Calculated properties

optB88-vdW//r2SCAN+rVV10 gives the reaction Si-H* + HfCp(OMe)3 → Si-OMe* + HfH(C5H5)(OMe)2 (HfCp(OMe)3 = (cyclopentadienyl)trimethoxohafnium) on Si(100)-(2×1), with one H on each dimer atom (1.18 nm² cell) (remark: not checked against measurements) an energy of the adsorbed products relative to the separated reactants of -0.24 eV, a ΔE_rxn (separated reactants → separated products) of 0.62 eV and a product desorption energy of 0.87 eV.
RPBE//rev-vdW-DF2 gives decomposition of adsorbed MoO(OH)I2 to adsorbed MoOI2 and adsorbed OH on the Mo(321) surface (remark: this method puts whole depositions too far uphill; a bond is so stretched that an adsorbate may be little more than its pieces) a reaction energy for separately adsorbed reactants and products of -0.74 eV.